With MACE-MPA-0 (machine-learned potential), we obtain for the (010) surface of Cs2K2OsO4 in C2/m (9.6 Å film) a surface energy of 0.36 J/m2.
Calculations on the (11-20) surface of GdCd2 in P6/mmm (9.8 Å film) with HSE06 hybrid DFT (remark: doubtful: it includes the strain energy of another functional's geometry) yield a surface energy of 1.05 J/m2.
With HSE06 hybrid DFT, we obtain for the MgYPdAg (110) surface in No. 216 (21.6 Å film) (remark: doubtful: it includes the strain energy of another functional's geometry) a surface energy of 0.95 J/m2.
With DFT (PBEsol), we obtain for the (110) surface of AuNiSb in F-43m (6.4 Å film) a surface energy of 1.03 J/m2.